We ran PBE0-D3(BJ) on the gas-phase reaction TeHCl → TeCl + H (remark: spin-orbit coupling is treated only roughly) and found that its bond dissociation enthalpy at 298 K is 247.0 kJ/mol and its reaction entropy at 298 K and 1 bar is 95 J/(mol K).
We ran r2SCAN-D4//PBE0-D3(BJ) on the gas-phase reaction SiF3I → SiF2I + F and found that its bond dissociation enthalpy at 298 K is 636.2 kJ/mol.
When the gas-phase reaction MgF → Mg + F is calculated with ωB97M-V//PBE0-D3(BJ) (remark: not checked against measurements), the bond dissociation enthalpy at 298 K is 414.6 kJ/mol, the Gibbs energy of reaction at 298 K and 1 bar is 389 kJ/mol, the Gibbs energy of reaction at 500 K and 1 bar is 371 kJ/mol and the Gibbs energy of reaction at 700 K and 1 bar is 352 kJ/mol.
We ran r2SCAN-D4//PBE0-D3(BJ) on the gas-phase reaction MoCl4(NMe2) → MoCl3(NMe2) + Cl and found that its bond dissociation enthalpy at 298 K is 252.3 kJ/mol.
We ran ωB97M(2)//PBE0-D3(BJ) on the gas-phase reaction Ti(C5Me5)(OiPr)3 → Ti(C5Me5)(OiPr)2 + OiPr (remark: not checked against measurements) and found that its bond dissociation enthalpy at 298 K is 386.7 kJ/mol.
When the gas-phase reaction Cr(CO)5(PH3) → Cr(CO)5 + PH3 is calculated with ωB97M-V//PBE0-D3(BJ) in PySCF (remark: this method missed its lab check), the bond dissociation enthalpy at 298 K is 136.5 kJ/mol.
We ran r2SCAN-D4//PBE0-D3(BJ) on the gas-phase reaction Al(iPr-amd)3 → Al(iPr-amd)2 + iPr-amd (iPr-amd: N,N'-diisopropylacetamidinato) (remark: not checked against measurements) and found that its bond dissociation enthalpy at 298 K is 442.0 kJ/mol.
When the gas-phase reaction Ta(NtBu)(NEtMe)3 → Ta(NtBu)(NEtMe)2 + NEtMe is calculated with PBE0-D3(BJ) (remark: not checked against measurements), the bond dissociation enthalpy at 298 K is 368.9 kJ/mol and the reaction entropy at 298 K and 1 bar is 214 J/(mol K).
When the gas-phase reaction Cu(iPr-amd)2 → Cu(iPr-amd) + iPr-amd (iPr-amd: N,N'-diisopropylacetamidinato) is calculated with r2SCAN-D4//PBE0-D3(BJ) (remark: not checked against measurements), the bond dissociation enthalpy at 298 K is 285.3 kJ/mol.
We ran PBE0-D3(BJ) on the gas-phase reaction W(CO)5(N2) → W(CO)5 + N2 (remark: this method missed its lab check) and found that its bond dissociation enthalpy at 298 K is 104.8 kJ/mol and its reaction entropy at 298 K and 1 bar is 146 J/(mol K).
When the gas-phase reaction IrF5 → IrF4 + F is calculated with PBE0-D3(BJ) (remark: not checked against measurements), the bond dissociation enthalpy at 298 K is 174.8 kJ/mol and the reaction entropy at 298 K and 1 bar is 119 J/(mol K).
When the gas-phase reaction Pb(OH)4 → Pb(OH)3 + OH is calculated with r2SCAN-D4//PBE0-D3(BJ) (remark: not checked against measurements), the bond dissociation enthalpy at 298 K is 222.3 kJ/mol.
When the gas-phase reaction In(acac)3 → In(acac)2 + acac (acac: acetylacetonato) is calculated with ωB97M(2)//PBE0-D3(BJ) (remark: not checked against measurements), the bond dissociation enthalpy at 298 K is 378.1 kJ/mol.
We ran CCSD(T)//PBE0-D3(BJ) on the gas-phase reaction BMe2(nBu) → BMe2 + nBu (remark: not checked against measurements) and found that its bond dissociation enthalpy at 298 K is 418.8 kJ/mol.
When the gas-phase reaction Sn(NiPr2)4 → Sn(NiPr2)3 + NiPr2 is calculated with ωB97M-V//PBE0-D3(BJ) (remark: not checked against measurements), the bond dissociation enthalpy at 298 K is 209.1 kJ/mol, the Gibbs energy of reaction at 298 K and 1 bar is 135 kJ/mol, the Gibbs energy of reaction at 500 K and 1 bar is 86 kJ/mol and the Gibbs energy of reaction at 700 K and 1 bar is 39 kJ/mol.
We ran ωB97M-V//PBE0-D3(BJ) on the gas-phase reaction Ga(SiH3)Cl2 → GaCl2 + SiH3 (remark: not checked against measurements) and found that its bond dissociation enthalpy at 298 K is 287.9 kJ/mol, its Gibbs energy of reaction at 298 K and 1 bar is 246 kJ/mol, its Gibbs energy of reaction at 500 K and 1 bar is 216 kJ/mol and its Gibbs energy of reaction at 700 K and 1 bar is 186 kJ/mol.
We ran PBE0-D3(BJ) on the gas-phase reaction GaCl2(OSiMe3) → GaCl2 + OSiMe3 (remark: not checked against measurements) and found that its bond dissociation enthalpy at 298 K is 412.8 kJ/mol and its reaction entropy at 298 K and 1 bar is 186 J/(mol K).
We ran ωB97M-V//PBE0-D3(BJ) on the gas-phase reaction TaCl5(PH3) → TaCl5 + PH3 (remark: not checked against measurements) and found that its bond dissociation enthalpy at 298 K is 59.6 kJ/mol, its Gibbs energy of reaction at 298 K and 1 bar is 16 kJ/mol, its Gibbs energy of reaction at 500 K and 1 bar is -14 kJ/mol and its Gibbs energy of reaction at 700 K and 1 bar is -44 kJ/mol.
When the gas-phase reaction InF3(NH3) → InF3 + NH3 is calculated with ωB97M(2)//PBE0-D3(BJ) (remark: this method missed its lab check), the bond dissociation enthalpy at 298 K is 139.4 kJ/mol.
When the gas-phase reaction AlH2(OiPr) → AlH(OiPr) + H is calculated with ωB97M(2)//PBE0-D3(BJ) (remark: not checked against measurements), the bond dissociation enthalpy at 298 K is 355.5 kJ/mol.
When the gas-phase reaction SiCl3(acac) → SiCl3 + acac (acac: acetylacetonato) is calculated with ωB97M(2)//PBE0-D3(BJ) (remark: not checked against measurements), the bond dissociation enthalpy at 298 K is 410.4 kJ/mol.
When the gas-phase reaction GaCl2(dmp) → GaCl2 + dmp (dmp: 3-dimethylaminopropyl) is calculated with ωB97M(2)//PBE0-D3(BJ) (remark: not checked against measurements), the bond dissociation enthalpy at 298 K is 420.9 kJ/mol.
We ran r2SCAN-D4//PBE0-D3(BJ) on the gas-phase reaction SnCl3(OH) → SnCl2(OH) + Cl and found that its bond dissociation enthalpy at 298 K is 343.5 kJ/mol.
When the gas-phase reaction TiCp2I2 → TiCp2I + I is calculated with r2SCAN-D4//PBE0-D3(BJ), the bond dissociation enthalpy at 298 K is 183.5 kJ/mol.